DFT results

## In-Ga-Zn oxide (amorphous, 5:1:6 metal atomic ratio), Zn atom (neighbours O at 1.92, 1.94 and 1.99 Å; H at 1.79 Å; nearest metal Ga at 3.06 Å; 1.79 Å from the defect) at interstitial H (charge 0; as H on metal; nearest metals Zn at 1.7 Å, Zn at 1.8 Å, Ga at 2.9 Å, In at 3.0 Å and Zn at 3.1 Å)
r2SCAN results
remark: a learned potential made the glass; the structure isn't a minimum in HSE06; the isotropic part lacks core polarization; this form is never the stable one in HSE06
isotropic ⁶⁷Zn hyperfine coupling constant: -39.8 MHz
⁶⁷Zn hyperfine coupling A_xx (smallest-magnitude principal value): -30.4 MHz
intermediate-magnitude principal value of the ⁶⁷Zn hyperfine tensor: -36.5 MHz
principal value of A(⁶⁷Zn) with the largest magnitude: -52.6 MHz

## amorphous GaZnO_x (Ga/Zn = 1/5), metal with the most spin at an O vacancy holding one H (charge 0; with one electron trapped on metals)
HSE06 on r²SCAN geometries results
remark: not checked against measurements; a learned potential made the glass; the isotropic part lacks core polarization; such forms are almost never the stable ones; most sites may ionize in a larger cell
isotropic ⁶⁷Zn hyperfine coupling (mean over 5 sites where that is Zn): 414 MHz
isotropic ⁶⁷Zn hyperfine coupling (lowest of 5 sites where that is Zn): 351 MHz
isotropic ⁶⁷Zn hyperfine coupling (highest of 5 sites where that is Zn): 561 MHz
scatter (1σ) of the isotropic ⁶⁷Zn hyperfine coupling (over 5 sites where that is Zn): 86 MHz

## In-Ga-Zn oxide (amorphous, 3:1:2 metal atomic ratio), Zn atom (neighbours O at 1.92, 2.00, 2.05 and 2.05 Å; H at 1.90 Å; nearest metal Ga at 3.00 Å; 1.9 Å from the defect) at interstitial H (charge 0; as H on metal; nearest metals Zn at 1.9 Å, In at 2.1 Å, In at 2.4 Å, Zn at 2.8 Å and In at 3.3 Å)
HSE06 on r²SCAN geometries results
remark: a learned potential made the glass; the structure isn't a minimum in HSE06; the isotropic part lacks core polarization; this form is never the stable one in HSE06
isotropic ⁶⁷Zn hyperfine coupling constant: -28.3 MHz
⁶⁷Zn hyperfine coupling A_xx (smallest-magnitude principal value): -19.0 MHz
intermediate-magnitude principal value of the ⁶⁷Zn hyperfine tensor: -29.4 MHz
principal value of A(⁶⁷Zn) with the largest magnitude: -36.6 MHz

## In-Ga-Zn oxide (amorphous, 1:3:6 metal atomic ratio), Zn atom (neighbours O at 1.94, 1.96 and 2.10 Å; nearest metal In at 2.94 Å; 4.8 Å from the defect) with the most spin in its sphere at an O vacancy holding one H (charge 0; as H on metal; the missing O was bonded to 1 In and 2 Zn; nearest metals Zn at 1.8 Å, In at 2.2 Å, Zn at 2.5 Å, Zn at 2.8 Å and Zn at 3.0 Å)
LAK on r²SCAN geometries results
remark: not checked against measurements; a learned potential made the glass; it may ionize in a larger cell; the isotropic part lacks core polarization; this form is never the stable one in HSE06
isotropic ⁶⁷Zn hyperfine coupling constant: 334 MHz
⁶⁷Zn hyperfine coupling A_xx (smallest-magnitude principal value): 324 MHz
intermediate-magnitude principal value of the ⁶⁷Zn hyperfine tensor: 325 MHz
principal value of A(⁶⁷Zn) with the largest magnitude: 354 MHz

## amorphous Ga-Zn oxide (Ga:Zn = 1:2), Zn atom (neighbours O at 1.88, 1.91 and 1.92 Å; nearest metal Zn at 2.79 Å; 2.1 Å from the defect) at an O vacancy (charge +1; the missing O was bonded to 1 Ga and 3 Zn; nearest metals Zn at 2.0 Å, Zn at 2.1 Å, Zn at 2.3 Å, Zn at 3.0 Å and Ga at 3.0 Å)
r2SCAN results
remark: not checked against measurements; a learned potential made the glass; the isotropic part lacks core polarization; this form is never the stable one in HSE06
isotropic ⁶⁷Zn hyperfine coupling constant: 46.6 MHz
⁶⁷Zn hyperfine coupling A_xx (smallest-magnitude principal value): 36.2 MHz
intermediate-magnitude principal value of the ⁶⁷Zn hyperfine tensor: 42.7 MHz
principal value of A(⁶⁷Zn) with the largest magnitude: 61.0 MHz

## amorphous InGaZnO4, Zn atom (neighbours O at 1.91, 1.97, 2.04 and 2.12 Å; nearest metal Ga at 3.00 Å; 7.98 Å from the defect) at an O vacancy holding one H (charge 0; as H on metal; the missing O was bonded to 3 In and 1 Zn; nearest metals In at 2.1 Å, Zn at 2.3 Å, In at 2.5 Å, In at 2.8 Å and Ga at 3.0 Å)
HSE06 on r²SCAN geometries results
remark: not checked against measurements; a learned potential made the glass; the isotropic part lacks core polarization; this form is never the stable one in HSE06
isotropic ⁶⁷Zn hyperfine coupling constant: 20.4 MHz
⁶⁷Zn hyperfine coupling A_xx (smallest-magnitude principal value): 19.4 MHz
intermediate-magnitude principal value of the ⁶⁷Zn hyperfine tensor: 19.6 MHz
principal value of A(⁶⁷Zn) with the largest magnitude: 22.4 MHz

## amorphous InZnO_x (In/Zn = 1/5), Zn atom (neighbours O at 1.91, 1.99, 2.04 and 2.18 Å; H at 1.73 Å; nearest metal Zn at 2.84 Å; 1.73 Å from the defect) at interstitial H (charge 0; as H on metal; nearest metals Zn at 1.7 Å, Zn at 1.8 Å, Zn at 2.9 Å, Zn at 3.2 Å and Zn at 3.2 Å)
HSE06 on r²SCAN geometries results
remark: a learned potential made the glass; the isotropic part lacks core polarization; this form is never the stable one in HSE06
isotropic ⁶⁷Zn hyperfine coupling constant: -31.0 MHz
⁶⁷Zn hyperfine coupling A_xx (smallest-magnitude principal value): -15.0 MHz
intermediate-magnitude principal value of the ⁶⁷Zn hyperfine tensor: -33.5 MHz
principal value of A(⁶⁷Zn) with the largest magnitude: -44.4 MHz

## amorphous In-Ga-Zn oxide (In:Ga:Zn = 4:1:1), Zn atom (neighbours O at 1.86, 1.93, 1.97 and 2.24 Å; nearest metal Zn at 2.99 Å; 4.04 Å from the defect) at interstitial H (charge 0; as H on metal; nearest metals Zn at 1.8 Å, Zn at 2.3 Å, Zn at 2.3 Å, Ga at 2.3 Å and Ga at 2.5 Å)
LAK on r²SCAN geometries results
remark: a learned potential made the glass; the structure isn't a minimum in HSE06; the isotropic part lacks core polarization; this form is never the stable one in HSE06
isotropic ⁶⁷Zn hyperfine coupling constant: -4.8 MHz
⁶⁷Zn hyperfine coupling A_xx (smallest-magnitude principal value): -1.0 MHz
intermediate-magnitude principal value of the ⁶⁷Zn hyperfine tensor: -5.5 MHz
principal value of A(⁶⁷Zn) with the largest magnitude: -7.7 MHz

## In-Ga-Zn oxide (amorphous, 1:1:2 metal atomic ratio), Zn atom (neighbours O at 1.92, 1.93 and 1.96 Å; H at 1.70 Å; nearest metal Zn at 2.79 Å; 1.7 Å from the defect) at an O vacancy holding two H (charge +1; as two H on metals; the missing O was bonded to 1 Ga and 2 Zn; nearest metals Ga at 1.9 Å, Zn at 2.0 Å, Zn at 2.2 Å, Zn at 3.2 Å and Ga at 3.3 Å)
r2SCAN results
remark: a learned potential made the glass; the structure isn't a minimum in HSE06; the isotropic part lacks core polarization; this form is never the stable one in HSE06
isotropic ⁶⁷Zn hyperfine coupling constant: -5.4 MHz
⁶⁷Zn hyperfine coupling A_xx (smallest-magnitude principal value): -11.6 MHz
intermediate-magnitude principal value of the ⁶⁷Zn hyperfine tensor: 15.1 MHz
principal value of A(⁶⁷Zn) with the largest magnitude: -19.6 MHz

## amorphous GaZnO_x (Ga/Zn = 2/1), Zn atom (neighbours O at 1.89, 1.94 and 1.97 Å; H at 1.75 and 1.83 Å; nearest metal Ga at 2.73 Å; 1.75 Å from the defect) at an O vacancy holding two H (charge +1; as two H on metals; the missing O was bonded to 2 Ga and 1 Zn; nearest metals Zn at 1.8 Å, Ga at 1.9 Å, Ga at 2.2 Å, Ga at 3.0 Å and Ga at 3.3 Å)
r2SCAN results
remark: a learned potential made the glass; the structure isn't a minimum in HSE06; the isotropic part lacks core polarization; this form is never the stable one in HSE06
isotropic ⁶⁷Zn hyperfine coupling constant: -42.7 MHz
⁶⁷Zn hyperfine coupling A_xx (smallest-magnitude principal value): -28.1 MHz
intermediate-magnitude principal value of the ⁶⁷Zn hyperfine tensor: -46.1 MHz
principal value of A(⁶⁷Zn) with the largest magnitude: -53.8 MHz

## In-Ga-Zn oxide (amorphous, 2:1:2 metal atomic ratio), Zn atom (neighbours O at 1.95, 1.98, 2.04 and 2.09 Å; nearest metal Zn at 2.92 Å; 3.44 Å from the defect) at an O vacancy holding one H (charge 0; as H on metal; the missing O was bonded to 1 In, 1 Ga and 1 Zn; nearest metals Ga at 1.8 Å, Zn at 1.9 Å, In at 2.7 Å, Zn at 3.0 Å and Zn at 3.3 Å)
LAK on r²SCAN geometries results
remark: not checked against measurements; a learned potential made the glass; it may ionize in a larger cell; the isotropic part lacks core polarization; this form is never the stable one in HSE06
isotropic ⁶⁷Zn hyperfine coupling constant: 20.0 MHz
⁶⁷Zn hyperfine coupling A_xx (smallest-magnitude principal value): 18.5 MHz
intermediate-magnitude principal value of the ⁶⁷Zn hyperfine tensor: 19.2 MHz
principal value of A(⁶⁷Zn) with the largest magnitude: 22.2 MHz

## amorphous InZnO_x (In/Zn = 1/2), Zn atom (neighbours O at 1.90, 1.93, 1.99 and 2.14 Å; H at 1.70 Å; nearest metal Zn at 3.02 Å; 1.7 Å from the defect) at interstitial H (charge 0; as H on metal; nearest metals Zn at 1.7 Å, In at 2.0 Å, Zn at 2.3 Å, In at 2.8 Å and In at 2.9 Å)
LAK on r²SCAN geometries results
remark: a learned potential made the glass; the structure isn't a minimum in HSE06; the isotropic part lacks core polarization; this form is never the stable one in HSE06
isotropic ⁶⁷Zn hyperfine coupling constant: -49.8 MHz
⁶⁷Zn hyperfine coupling A_xx (smallest-magnitude principal value): -32.5 MHz
intermediate-magnitude principal value of the ⁶⁷Zn hyperfine tensor: -49.5 MHz
principal value of A(⁶⁷Zn) with the largest magnitude: -67.5 MHz

## In-Ga-Zn oxide (amorphous, 1:1:4 metal atomic ratio), Zn atom (neighbours O at 1.94, 1.96 and 1.98 Å; H at 1.79 Å; nearest metal Zn at 2.81 Å; 1.79 Å from the defect) at interstitial H (charge 0; as H on metal; nearest metals Zn at 1.8 Å, Zn at 1.8 Å, Ga at 3.1 Å, In at 3.1 Å and Zn at 3.2 Å)
HSE06 on r²SCAN geometries results
remark: a learned potential made the glass; the structure isn't a minimum in HSE06; the isotropic part lacks core polarization; this form is never the stable one in HSE06
isotropic ⁶⁷Zn hyperfine coupling constant: -38.4 MHz
⁶⁷Zn hyperfine coupling A_xx (smallest-magnitude principal value): -26.9 MHz
intermediate-magnitude principal value of the ⁶⁷Zn hyperfine tensor: -40.2 MHz
principal value of A(⁶⁷Zn) with the largest magnitude: -48.2 MHz

## amorphous GaZnO_x (Ga/Zn = 1/1), Zn atom (neighbours O at 1.90, 1.93 and 1.94 Å; nearest metal Ga at 2.82 Å; 2.62 Å from the defect) at an O vacancy (charge +1; the missing O was bonded to 2 Ga and 1 Zn; nearest metals Ga at 1.8 Å, Ga at 1.9 Å, Zn at 2.6 Å, Ga at 3.5 Å and Ga at 3.8 Å)
LAK on r²SCAN geometries results
remark: not checked against measurements; a learned potential made the glass; the isotropic part lacks core polarization; this form is never the stable one in HSE06
isotropic ⁶⁷Zn hyperfine coupling constant: -3.8 MHz
⁶⁷Zn hyperfine coupling A_xx (smallest-magnitude principal value): -2.8 MHz
intermediate-magnitude principal value of the ⁶⁷Zn hyperfine tensor: -4.0 MHz
principal value of A(⁶⁷Zn) with the largest magnitude: -4.5 MHz

## In-Ga-Zn oxide (amorphous, 1:3:2 metal atomic ratio), Zn atom (neighbours O at 2.01, 2.02, 2.09 and 2.10 Å; H at 1.94 Å; nearest metal Ga at 2.89 Å; 1.94 Å from the defect) at interstitial H (charge 0; as H on metal; nearest metals Zn at 1.9 Å, In at 2.2 Å, Ga at 2.2 Å, Ga at 3.1 Å and Ga at 3.3 Å)
LAK on r²SCAN geometries results
remark: a learned potential made the glass; the structure isn't a minimum in HSE06; the isotropic part lacks core polarization; this form is never the stable one in HSE06
isotropic ⁶⁷Zn hyperfine coupling constant: -17.3 MHz
⁶⁷Zn hyperfine coupling A_xx (smallest-magnitude principal value): -9.4 MHz
intermediate-magnitude principal value of the ⁶⁷Zn hyperfine tensor: -19.9 MHz
principal value of A(⁶⁷Zn) with the largest magnitude: -22.5 MHz

## In-Ga-Zn oxide (amorphous, 1:4:1 metal atomic ratio), Zn atom (neighbours O at 2.00, 2.01, 2.05, 2.07 and 2.30 Å; H at 1.75 Å; nearest metal Ga at 2.99 Å; 1.75 Å from the defect) at interstitial H (charge 0; as H on metal; nearest metals Zn at 1.7 Å, Ga at 2.1 Å, Ga at 2.6 Å, Ga at 2.7 Å and Ga at 3.1 Å)
LAK on r²SCAN geometries results
remark: a learned potential made the glass; the isotropic part lacks core polarization; this form is never the stable one in HSE06
isotropic ⁶⁷Zn hyperfine coupling constant: -11.7 MHz
⁶⁷Zn hyperfine coupling A_xx (smallest-magnitude principal value): 11.2 MHz
intermediate-magnitude principal value of the ⁶⁷Zn hyperfine tensor: -20.5 MHz
principal value of A(⁶⁷Zn) with the largest magnitude: -25.9 MHz

## In-Ga-Zn oxide (amorphous, 3:1:1 metal atomic ratio), Zn atom (neighbours O at 1.88, 1.95 and 1.96 Å; H at 1.73 Å; nearest metal Zn at 2.89 Å; 1.73 Å from the defect) at an O vacancy holding one H (charge 0; as H on metal; the missing O was bonded to 3 In; nearest metals In at 1.9 Å, In at 2.1 Å, In at 2.5 Å, Zn at 2.6 Å and In at 3.6 Å)
r2SCAN results
remark: not checked against measurements; a learned potential made the glass; the isotropic part lacks core polarization; this form is never the stable one in HSE06
isotropic ⁶⁷Zn hyperfine coupling constant: 8.4 MHz
⁶⁷Zn hyperfine coupling A_xx (smallest-magnitude principal value): 6.0 MHz
intermediate-magnitude principal value of the ⁶⁷Zn hyperfine tensor: 7.4 MHz
principal value of A(⁶⁷Zn) with the largest magnitude: 11.9 MHz

## In-Ga-Zn oxide (amorphous, 2:1:1 metal atomic ratio), Zn atom (neighbours O at 1.89, 1.90 and 1.97 Å; nearest metal In at 2.97 Å; 1.92 Å from the defect) at an O vacancy (charge +1; the missing O was bonded to 3 In and 1 Zn; nearest metals Zn at 1.9 Å, In at 2.0 Å, In at 2.4 Å, In at 2.7 Å and Zn at 3.5 Å)
LAK on r²SCAN geometries results
remark: not checked against measurements; a learned potential made the glass; the isotropic part lacks core polarization; this form is never the stable one in HSE06
isotropic ⁶⁷Zn hyperfine coupling constant: 37.4 MHz
⁶⁷Zn hyperfine coupling A_xx (smallest-magnitude principal value): 28.9 MHz
intermediate-magnitude principal value of the ⁶⁷Zn hyperfine tensor: 31.1 MHz
principal value of A(⁶⁷Zn) with the largest magnitude: 52.1 MHz

## amorphous InZnO_x (In/Zn = 1/3), Zn atom (neighbours O at 1.98, 2.02, 2.03 and 2.18 Å; nearest metal Zn at 2.92 Å; 2.1 Å from the defect) at an O vacancy (charge +1; the missing O was bonded to 4 Zn; nearest metals Zn at 1.9 Å, Zn at 2.1 Å, Zn at 2.3 Å, Zn at 2.4 Å and Zn at 3.4 Å)
r2SCAN results
remark: not checked against measurements; a learned potential made the glass; the structure isn't a minimum in HSE06; it may ionize in a larger cell; the isotropic part lacks core polarization; this form is never the stable one in HSE06
isotropic ⁶⁷Zn hyperfine coupling constant: 50.7 MHz
⁶⁷Zn hyperfine coupling A_xx (smallest-magnitude principal value): 46.6 MHz
intermediate-magnitude principal value of the ⁶⁷Zn hyperfine tensor: 49.3 MHz
principal value of A(⁶⁷Zn) with the largest magnitude: 56.2 MHz

## In-Ga-Zn oxide (amorphous, 1:2:1 metal atomic ratio), Zn atom (neighbours O at 1.87, 1.91 and 2.01 Å; nearest metal Ga at 3.11 Å; 2.41 Å from the defect) at an O vacancy (charge +1; the missing O was bonded to 1 In, 2 Ga and 1 Zn; nearest metals Ga at 1.8 Å, In at 2.4 Å, Ga at 2.4 Å, Zn at 2.4 Å and Ga at 3.5 Å)
HSE06 on r²SCAN geometries results
remark: not checked against measurements; a learned potential made the glass; the isotropic part lacks core polarization; this form is never the stable one in HSE06
isotropic ⁶⁷Zn hyperfine coupling constant: 13.4 MHz
⁶⁷Zn hyperfine coupling A_xx (smallest-magnitude principal value): 11.1 MHz
intermediate-magnitude principal value of the ⁶⁷Zn hyperfine tensor: 11.9 MHz
principal value of A(⁶⁷Zn) with the largest magnitude: 17.2 MHz